{"compound": "cubic cadmium sulphide", "space_group": "F-43m", "system": "tin substitutional on cadmium, with the pure elements as reservoirs", "method": "HSE", "remark": "not checked against measurements", "formation energy with the Fermi level at midgap [eV]": 0.79, "favored charge state for the Fermi level at the gap center [e]": 2, "energy of formation for net charge +2 with the electron chemical potential at the VBM [eV]": -1.32, "energy of formation for net charge +1 with the electron chemical potential at the VBM [eV]": 0.15, "energy of formation for net charge 0 with the electron chemical potential at the VBM [eV]": 1.69}
{"compound": "BPSG (Si28B6P4O75 model, Si:B:P = 14:3:2)", "system": "reaction B-O + HCl → B-Cl + H-O of one molecule with one B-O bond, at one 1.38 Å bond picked as typical, with the attacked B bonded to 3 O, and the leaving O to 1 B and 1 P at an angle of 142° to the bond", "method": "transition-state theory on r2SCAN+rVV10", "remark": "not checked against measurements; the glass is a bond-switching model; no tunnelling or back reaction", "log10 of the attempt frequency in s⁻¹ at 900 °C, including the zero-point energy factor": 12.2}
{"compound": "C (carbon)", "space_group": "Fd-3m", "system": "As_C at the ISF on the (111) plane, charge +1", "method": "r2SCAN (VASP)", "arsenic Bader net charge at the nearest site to the fault plane [e]": 1.6, "closest arsenic–carbon contact at the position nearest the plane of the fault [Å]": 1.774, "As off-site displacement (site nearest the fault plane) [Å]": 0.01, "QTAIM charge of As at a site remote from the fault [e]": 1.6, "shortest As–C bond length far from the fault [Å]": 1.767, "As off-site displacement (far from the fault plane) [Å]": 0.00}
{"compound": "a-InGaZnO4", "system": "Ga atom (bonded to 4 O at 1.79 to 1.90 Å), defect-free, quenched sample 3", "method": "r²SCAN", "remark": "such values missed their lab check; a learned potential made the glass", "gallium-71 quadrupolar coupling C_Q [MHz]": -14.1, "η (EFG)": 0.77}
{"compound": "hafnon (hafnium silicate)", "system": "silicon vacancy, charge -1, spin 1/2, about C1 symmetry, nucleus: Hf with 8 O at 2.08 to 2.26 Å, 3.08 Å from the atom with the most spin", "method": "r2SCAN on HSE06 geometries", "remark": "the isotropic part lacks core polarization", "¹⁷⁷Hf isotropic hyperfine parameter a_iso [MHz]": -5.81, "dipolar ¹⁷⁷Hf hyperfine coupling constant T (A∥ = a_iso + 2T) [MHz]": 0.52}
{"compound": "gas-phase reaction AsMe → As + Me", "method": "PBE0-D3(BJ)", "reactant As-C distance to the leaving group [Å]": 1.961, "Σ(Wiberg-Mayer bond orders) to the leaving ligand": 1.04, "relaxed stretching force constant of the bond being broken [N/m]": 240, "net Bader charge on the leaving group in the reactant [e]": -0.27, "electronic dissociation energy to unrelaxed fragments [kJ/mol]": 280}
{"compound": "bare AlN(10-10)", "system": "etch step F2(g) → F (on 1 Al) + F (on 1 N) (F2 breaking its F-F bond), 0.93 nm² cell", "method": "r2SCAN+rVV10", "remark": "charges from the smooth valence density", "sum of the Bader charges of the atoms from the gas phase (products adsorbed) [e]": -1.29}
{"compound": "decomposition of surface-bound SiCl2(CH3)2 to surface-bound SiCl(CH3)2 and chlorine adatom on Ir(111)", "method": "RPBE//rev-vdW-DF2", "remark": "the reactant is unbound in this method, so this means little", "intrinsic activation energy of the surface step, from the adsorbed reactant [eV]": 0.91}
{"compound": "decomposition of surface-bound BF2 to surface-bound BF and fluorine adatom on Mo(321)", "method": "harmonic transition-state theory on r2SCAN+rVV10//rev-vdW-DF2", "remark": "the same calculation in rev-vdW-DF2 missed its lab check on barriers", "log10(k_f/s⁻¹) at 200 °C": 12.2, "log10(k_f/s⁻¹) at 300 °C": 12.2, "log10(k_f/s⁻¹) at 400 °C": 12.3, "log10 of the backward rate constant in site⁻¹ s⁻¹ at 300 °C and unit coverages": 0.9}
{"compound": "single gas-phase pair of neutral O and Kr atoms", "system": "lowest electronic state found, head-on collision, by centre-of-mass energy", "method": "scalar-relativistic ωB97M-V", "remark": "not checked against measurements", "minimum internuclear distance at a collision energy of 1000 eV [Å]": 0.420, "minimum internuclear distance at a collision energy of 3000 eV [Å]": 0.2716}
{"compound": "aqueous oxidation of the Si-C bond of SiF3-CH3 (a cluster model of a low-k organosilicate) by H2O2 with F⁻", "system": "3 further explicit waters, etchant at 1 mol/L, its parts already together, multistep oxidation", "method": "ωB97M-V/SMD//B3LYP-D4", "remark": "this method missed its lab check; probably too high, as this functional overestimates saddles with a long O-O bond", "Gibbs energy of activation at 25 °C taken as the largest increase from the reactants or any preceding minimum on or off the reaction path [kJ/mol]": 142.3, "log10 of the per-bond transition state theory rate in s⁻¹ at 25 °C with 1 M preformed etchant complex": -12.1}
{"compound": "amorphous In-Ga mixed oxide with a molar In-to-Ga ratio of 3:1", "system": "Ga atom (neighbours O at 1.84, 1.84, 1.90 and 1.93 Å; nearest metal In at 3.03 Å), defect-free, quenched sample 3", "method": "r²SCAN", "remark": "not checked against measurements; a learned potential made the glass", "Ga 1s XPS binding energy shift (initial-state approximation) referenced to the mean of all Ga sites in the defect-free film [eV]": 0.29}